Simulation summary

PBEsol predicts that the band of the bend of OH bonded to two Zn (one mode per cell) at the reacting site after the step O-H* + TiCl4 → O-TiCl3* + HCl on amorphous InGaZnO4 with 6.9 OH per nm² (1.2 nm² cell) (remark: not checked against measurements; one small patch, and a learned potential made the glass; the product may have lower forms; rough, from few k-points) has an IR intensity per cell summed over both in-plane directions of 250 km/mol.
RPBE ΔSCF on r²SCAN+rVV10 geometries gives a C atom (bonded to 3 H and N; one of 2 alike) of intact adsorbed SiH3(NMe2) on Ru(0001), with a full layer of H in fcc hollows (coverage 0.99 per nm²) (remark: not checked against measurements) a core-level C 1s binding-energy shift (relative to C bonded to 3 H and N in gaseous SiH3(NMe2), after adding the adsorbate-free surface's work function) of -1.01 eV.